{"compound": "ScAlO3", "space_group": "C2/m", "method": "DFT-PBE", "mass per unit volume [g cm⁻³]": 3.733, "⟨dNN⟩ [Å]": 1.928, "a [Å]": 11.04, "unit-cell parameter b [Å]": 3.023, "cell length c [Å]": 6.636, "conventional unit-cell parameter β [°]": 105.4, "measured": "ScAlO3 (perovskite, Pnma): density 4.28 g/cm³"}
{"compound": "Ag3Cu2AuSn2", "space_group": "R3m", "method": "DFT-PBEsol", "mass per unit volume [g cm⁻³]": 10.81, "⟨dNN⟩ [Å]": 2.787, "a [Å]": 4.585, "cell length c [Å]": 22.41, "average Au-site bond length (8 nearest neighbors) [Å]": 2.796}
{"compound": "IrSi", "space_group": "P213", "method": "DFT-PBE", "mass per unit volume [g cm⁻³]": 13.49, "⟨dNN⟩ [Å]": 2.482, "a [Å]": 4.770, "average Ir-site bond length (13 nearest neighbors) [Å]": 2.748, "measured": "IrSi (Pnma): density 13.1 g/cm³"}
{"compound": "Ga2SeS", "space_group": "P-6m2", "method": "PBE+D3(BJ)", "mass per unit volume [g cm⁻³]": 4.550, "⟨dNN⟩ [Å]": 2.407, "a [Å]": 3.684, "cell length c [Å]": 15.56, "average Ga-site bond length (4 nearest neighbors) [Å]": 2.419}
{"compound": "MgGa2SiO6", "space_group": "P-6m2", "method": "DFT-PBE", "mass per unit volume [g cm⁻³]": 4.575, "⟨dNN⟩ [Å]": 1.837, "a [Å]": 3.190, "average Ga-site bond length (3 nearest neighbors) [Å]": 1.949}
{"compound": "gamma-magnesium silver antimonide", "system": "+1.2% biaxial strain parallel to (001)", "method": "DFT-PBEsol", "mass per unit volume [g cm⁻³]": 6.176, "⟨dNN⟩ [Å]": 2.810, "shortest center-to-vertex distance in the Sb coordination polyhedron [Å]": 2.810, "maximum distance from Sb to its first-shell neighbors [Å]": 2.810, "(001) out-of-plane strain [%]": -1.602}
{"compound": "LaNi2Sn2", "space_group": "I4/mmm", "method": "DFT-PBE", "mass per unit volume [g cm⁻³]": 7.728, "⟨dNN⟩ [Å]": 2.717, "a [Å]": 4.500, "cell length c [Å]": 10.48, "average Sn-site bond length (5 nearest neighbors) [Å]": 2.609, "measured": "a = 4.461, c = 10.19 Å (CeAl2Ga2 type)"}
{"compound": "LuTaO4 (lutetium tantalate)", "space_group": "P1", "method": "DFT-PBE", "mass per unit volume [g cm⁻³]": 8.993, "⟨dNN⟩ [Å]": 1.973, "a [Å]": 7.258, "unit-cell parameter b [Å]": 7.261, "cell length c [Å]": 7.680, "measured": "LuTaO4 (phase not stated): density 9.75 g/cm³"}